DFT results

DD-PBE0 on HSE06 geometries run on diamond-cubic Ge in No. 227, N_Ge-C_Ge, at the measured lattice, charge -2, spin 1/2, about C1 symmetry, nucleus: Ge with 3 Ge at 2.49 to 2.54 Å, 3.22 Å from the atom with the most spin (remark: probably depends on the cell's size) finished: net spin on the atom (in its Voronoi cell) = 0.117 electrons